DFT results

the reaction Mo((CH3)3CN)2(N(CH3)2)2* → Mo((CH3)3CN)2(CH3NCH2)(N(CH3)2)* + H* on Si-terminated tetragonal MoSi2(112) precovered with 19.4 Mo per nm² (supercell area of 1.65 nm²) was studied in harmonic transition-state theory on rev-vdW-DF2 (remark: this method missed its lab check on clean surfaces' barriers; an adsorbed state may be short-lived; only an estimate, as no saddle converged; may be too fast, as any rise to the separated fragments isn't counted), where its log10 k_fwd (s⁻¹) at 200 °C equals 11.2, its log10 k_fwd (s⁻¹) at 300 °C equals 11.6 and its log10 k_fwd (s⁻¹) at 400 °C equals 11.9. the reaction Mo(CH2CHCH2)Cp(CO)2* → Mo(CH2CCH2)Cp(CO)2* + H* on Mo(321) precovered with 1.8 CH2CHCH2 per nm² (1.67 nm² cell) was studied in harmonic transition-state theory on RPBE//rev-vdW-DF2 (remark: the layer rearranges into a higher form than its reference, and a lower one may exist; an adsorbate's ring lies on the surface, and has nearly left its metal; the search may have missed a lower arrangement of the layer; may be too fast, as any rise to the separated fragments isn't counted), where its log10 k_fwd (s⁻¹) at 200 °C equals 3.7, its log10 k_fwd (s⁻¹) at 300 °C equals 5.5 and its log10 k_fwd (s⁻¹) at 400 °C equals 6.7. Within harmonic transition-state theory on optB88-vdW//rev-vdW-DF2, the reaction Si2H6* → SiH3SiH2* + H* on Si-terminated Mo3Si(110) precovered with 7.4 Br per nm² (1.35 nm² cell) (remark: the same calculation in rev-vdW-DF2 missed its lab check on clean surfaces' barriers; the layer rearranges into a higher form than its reference, and a lower one may exist) is found to have a log10 k_fwd (s⁻¹) at 200 °C of -0.4, a log10 k_fwd (s⁻¹) at 300 °C of 1.6, a log10 k_fwd (s⁻¹) at 400 °C of 3.0 and a log10 of the reactive sticking coefficient at 300 °C, neglecting site blocking by the layer of -10.1. the surface reaction NH3_ads → NH2_ads + H_ads on Ir(111) with 1.9 × 10¹⁴ cm⁻² of preadsorbed CH2CHCH2 (supercell area of 1.03 nm²) was studied in harmonic transition-state theory on r2SCAN+rVV10//rev-vdW-DF2 (remark: the same calculation in rev-vdW-DF2 missed its lab check on clean surfaces' barriers), where its log10 k_fwd (s⁻¹) at 200 °C equals 1.2, its log10 k_fwd (s⁻¹) at 300 °C equals 3.2, its log10 k_fwd (s⁻¹) at 400 °C equals 4.6 and its log10 of the reverse reaction rate per site in s⁻¹ at unit coverages and 300 °C equals 4.7. the reaction CCHCHCC* → CHCHC* + C2* on Al-terminated D0₂₃-ZrAl3(110) was studied in harmonic transition-state theory on rev-vdW-DF2 (remark: this method missed its lab check on barriers), where its log10 k_fwd (s⁻¹) at 200 °C equals -2.4, its log10 k_fwd (s⁻¹) at 300 °C equals 0.2, its log10 k_fwd (s⁻¹) at 400 °C equals 2.0 and its log10 of the reverse reaction rate per site in s⁻¹ at unit coverages and 300 °C equals 3.8. Within harmonic transition-state theory on rev-vdW-DF2, the elementary step *SiClI → *SiI + *Cl on the Si/Ti-terminated (131) facet of TiSi2 (C54 structure, a < b < c) (remark: this method missed its lab check on barriers; no saddle was found on the path) is found to have a log10 k_fwd (s⁻¹) at 200 °C of 13.0, a log10 k_fwd (s⁻¹) at 300 °C of 13.1, a log10 k_fwd (s⁻¹) at 400 °C of 13.1 and a log10 of the reverse reaction rate per site in s⁻¹ at unit coverages and 300 °C of 7.7. dissociation of adsorbed Rh(hfac)(CO)2 into adsorbed Rh(CF3C(O)CC(CF3)O)(CO)2 and adsorbed H on Rh(211) carrying 5.6 preadsorbed NH per nm² (1.78 nm² cell, hfac: hexafluoroacetylacetonate) was studied in harmonic transition-state theory on optB88-vdW//rev-vdW-DF2 (remark: the same calculation in rev-vdW-DF2 missed its lab check on clean surfaces' barriers; may be too fast, as any rise to the separated fragments isn't counted), where its log10 k_fwd (s⁻¹) at 200 °C equals 0.3, its log10 k_fwd (s⁻¹) at 300 °C equals 2.5, its log10 k_fwd (s⁻¹) at 400 °C equals 4.1 and its log10 of the reactive sticking coefficient at 300 °C, neglecting site blocking by the layer equals 0.0. Within harmonic transition-state theory on r2SCAN+rVV10//rev-vdW-DF2, the reaction Sc(Me-amd)Cp2* → ScCp2* + Me-amd* on Al/Sc-terminated Al3Sc(111) precovered with 2.0 (Cp) per nm² (2.03 nm² cell, Me-amd: N,N'-dimethylacetamidinate) (remark: the same calculation in rev-vdW-DF2 missed its lab check on clean surfaces' barriers; the barrier may be too high, as the path starts above the reactants' lowest state; the layer rearranges into a higher form than its reference, and a lower one may exist; DFT didn't follow the whole path; may be too fast, as any rise to the separated fragments isn't counted) is found to have a log10 k_fwd (s⁻¹) at 200 °C of -19.9, a log10 k_fwd (s⁻¹) at 300 °C of -14.7, a log10 k_fwd (s⁻¹) at 400 °C of -11.0 and a log10 of the reactive sticking coefficient at 300 °C, neglecting site blocking by the layer of -24.7. Within harmonic transition-state theory on RPBE//rev-vdW-DF2, the reaction Al(N(CH3)2)2(iPr-amd)* → Al(N(CH3)2)(iPr-amd)* + N(CH3)2* on Al/Cu-terminated η2-CuAl(001) (axes b < c < a) (iPr-amd: N,N'-diisopropylacetamidinate) is found to have a log10 k_fwd (s⁻¹) at 200 °C of 8.3, a log10 k_fwd (s⁻¹) at 300 °C of 9.1, a log10 k_fwd (s⁻¹) at 400 °C of 9.6, a log10 of the reverse reaction rate per site in s⁻¹ at unit coverages and 300 °C of 5.8 and a log10 of the probability of reaction per surface impingement from the gas at 300 °C of -10.8. Within harmonic transition-state theory on rev-vdW-DF2, the reaction cyclo[C(CH2)CCHCHCH]* → cyclo[CCCHCHCH]* + CH2* on Si-terminated ZrSi2(021) (axes c < a < b) (remark: this method missed its lab check on barriers; the barrier may be far too high, as the path may not begin at the reactant's lowest pose) is found to have a log10 k_fwd (s⁻¹) at 200 °C of -0.5, a log10 k_fwd (s⁻¹) at 300 °C of 2.0, a log10 k_fwd (s⁻¹) at 400 °C of 3.8 and a log10 of the reverse reaction rate per site in s⁻¹ at unit coverages and 300 °C of 2.0. the reaction AlH(CH3)2* → Al(CH3)2* + H* on Al-terminated θ-CuAl2(001) precovered with 2.2 Me-amd per nm² (1.83 nm² cell, Me-amd: N,N'-dimethylacetamidinate) was studied in harmonic transition-state theory on rev-vdW-DF2 (remark: this method missed its lab check on clean surfaces' barriers; the layer has a lower arrangement that the search missed), where its log10 k_fwd (s⁻¹) at 200 °C equals 7.1, its log10 k_fwd (s⁻¹) at 300 °C equals 8.1, its log10 k_fwd (s⁻¹) at 400 °C equals 8.8, its log10 of the reverse reaction rate per site in s⁻¹ at unit coverages and 300 °C equals 11.3 and its log10 of the reactive sticking coefficient at 300 °C, neglecting site blocking by the layer equals 0.0. cyclo[CCHCHCHCH]* → CHCHCHCCH* on Al-terminated NiAl(100) was studied in harmonic transition-state theory on optB88-vdW//rev-vdW-DF2 (remark: the same calculation in rev-vdW-DF2 missed its lab check on barriers), where its log10 k_fwd (s⁻¹) at 200 °C equals -1.2, its log10 k_fwd (s⁻¹) at 300 °C equals 1.3, its log10 k_fwd (s⁻¹) at 400 °C equals 3.1 and its log10(k_rev/s⁻¹) at 300 °C equals -2.1. the reaction Ru(dmbd)(CO)3* + O* → Ru(CO)3* + CH3C(CH2)C(CH3)CH2O* on Ru(10-15) precovered with 5.9 O per nm² (1.69 nm² cell, dmbd: 2,3-dimethylbutadiene) was studied in harmonic transition-state theory on rev-vdW-DF2 (remark: this method missed its lab check on clean surfaces' barriers; the layer rearranges into a higher form than its reference, and a lower one may exist; the search may have missed a lower arrangement of the layer; only an estimate, as no saddle converged; may be too fast, as any rise to the separated fragments isn't counted), where its log₁₀(k1/s⁻¹), forward step, per site with θ = 1 for each adsorbed reactant, T = 200 °C equals -6.0, its log₁₀(k1/s⁻¹), forward step, per site with θ = 1 for each adsorbed reactant, T = 300 °C equals -2.0 and its log₁₀(k1/s⁻¹), forward step, per site with θ = 1 for each adsorbed reactant, T = 400 °C equals 0.9. Within harmonic transition-state theory on rev-vdW-DF2, the elementary step SiClCH3* → SiCH3* + Cl* at the Co/Si-terminated (110) surface of CoSi2 (remark: this method missed its lab check on barriers) is found to have a log10 k_fwd (s⁻¹) at 200 °C of 10.1, a log10 k_fwd (s⁻¹) at 300 °C of 10.6, a log10 k_fwd (s⁻¹) at 400 °C of 10.9 and a log10 of the reverse reaction rate per site in s⁻¹ at unit coverages and 300 °C of 7.0. Within harmonic transition-state theory on optB88-vdW//rev-vdW-DF2, the reaction Ru(CH3)F4* + H* → RuF4* + CH4* on Al/Ru-terminated RuAl(110) (remark: the same calculation in rev-vdW-DF2 missed its lab check on barriers; the barrier may be far too high, as the top wasn't joined to the reactant; no saddle, as the path falls straight to the products) is found to have a log₁₀(k1/s⁻¹), forward step, per site with θ = 1 for each adsorbed reactant, T = 200 °C of 0.3, a log₁₀(k1/s⁻¹), forward step, per site with θ = 1 for each adsorbed reactant, T = 300 °C of 2.6, a log₁₀(k1/s⁻¹), forward step, per site with θ = 1 for each adsorbed reactant, T = 400 °C of 4.2 and a log10 of the reverse reaction rate per site in s⁻¹ at unit coverages and 300 °C of -1.4. Within harmonic transition-state theory on r2SCAN+rVV10//rev-vdW-DF2, the reaction HfNF* + H* → HfN* + HF* on Hf/N-terminated HfN(100) (remark: the same calculation in rev-vdW-DF2 missed its lab check on barriers; freeing the products takes more than this barrier; a lower minimum lies just before the saddle; only an estimate, as no saddle converged; a reactant or product has no intact minimum) is found to have a log₁₀(k1/s⁻¹), forward step, per site with θ = 1 for each adsorbed reactant, T = 200 °C of -19.1, a log₁₀(k1/s⁻¹), forward step, per site with θ = 1 for each adsorbed reactant, T = 300 °C of -13.4 and a log₁₀(k1/s⁻¹), forward step, per site with θ = 1 for each adsorbed reactant, T = 400 °C of -9.4. Within harmonic transition-state theory on r2SCAN+rVV10//rev-vdW-DF2, CH3C(CH2)NCH2* dissociation to CH3C(CH2)NCH* and H* on NiSi(010) with mixed Ni/Si termination (indexed with b < a < c) (remark: the same calculation in rev-vdW-DF2 missed its lab check on barriers) is found to have a log10 k_fwd (s⁻¹) at 200 °C of -1.9, a log10 k_fwd (s⁻¹) at 300 °C of 0.8, a log10 k_fwd (s⁻¹) at 400 °C of 2.6, a log10 of the reverse reaction rate per site in s⁻¹ at unit coverages and 300 °C of 4.4 and a log10 of the probability of reaction per surface impingement from the gas at 300 °C of 0.0. Within harmonic transition-state theory on RPBE//rev-vdW-DF2, the loss of one H atom from adsorbed CHCHCHCHCH to the Pt(111) surface, leaving CHCHCHCHC* and H* is found to have a log10 k_fwd (s⁻¹) at 200 °C of 7.6, a log10 k_fwd (s⁻¹) at 300 °C of 8.6, a log10 k_fwd (s⁻¹) at 400 °C of 9.3 and a log10 of the reverse reaction rate per site in s⁻¹ at unit coverages and 300 °C of 7.0. Within harmonic transition-state theory on optB88-vdW//rev-vdW-DF2, the elementary step CH3NH* → CH2NH* + H* on the Si-terminated (210) surface of HfSi (cell with b < c < a) (remark: the same calculation in rev-vdW-DF2 missed its lab check on barriers) is found to have a log10 k_fwd (s⁻¹) at 200 °C of 5.0, a log10 k_fwd (s⁻¹) at 300 °C of 6.4, a log10 k_fwd (s⁻¹) at 400 °C of 7.4 and a log10 of the reverse reaction rate per site in s⁻¹ at unit coverages and 300 °C of 7.4. the reaction AlCl3* → AlCl2* + Cl* on Al-terminated γ-TiAl(110) precovered with 3.7 CH3CH(CH3)O per nm² (1.37 nm² cell) was studied in harmonic transition-state theory on optB88-vdW//rev-vdW-DF2 (remark: the same calculation in rev-vdW-DF2 missed its lab check on clean surfaces' barriers; the layer rearranges into a higher form than its reference, and a lower one may exist; an adsorbed state may be short-lived; the search may have missed a lower arrangement of the layer; no saddle, as the path falls straight to the products; may be too fast, as any rise to the separated fragments isn't counted), where its log10 k_fwd (s⁻¹) at 200 °C equals 11.8, its log10 k_fwd (s⁻¹) at 300 °C equals 11.9 and its log10 k_fwd (s⁻¹) at 400 °C equals 12.0. decomposition of adsorbed SiCl2N(CH3)2 to adsorbed N(CH3)2 and adsorbed SiCl2 on Si/Ti-terminated Ti5Si3(0001) was studied in harmonic transition-state theory on rev-vdW-DF2 (remark: this method missed its lab check on barriers; the program warned about an electronic state), where its log10 k_fwd (s⁻¹) at 200 °C equals -0.2, its log10 k_fwd (s⁻¹) at 300 °C equals 2.3, its log10 k_fwd (s⁻¹) at 400 °C equals 4.1 and its log10 of the reverse reaction rate per site in s⁻¹ at unit coverages and 300 °C equals -0.3. Within harmonic transition-state theory on optB88-vdW//rev-vdW-DF2, AlHF(a) → AlF(a) + H(a) on the Al-terminated (10-11) face of Ni2Al3 (remark: the same calculation in rev-vdW-DF2 missed its lab check on barriers) is found to have a log10 k_fwd (s⁻¹) at 200 °C of 9.1, a log10 k_fwd (s⁻¹) at 300 °C of 9.8, a log10 k_fwd (s⁻¹) at 400 °C of 10.3 and a log10 of the reverse reaction rate per site in s⁻¹ at unit coverages and 300 °C of 7.8.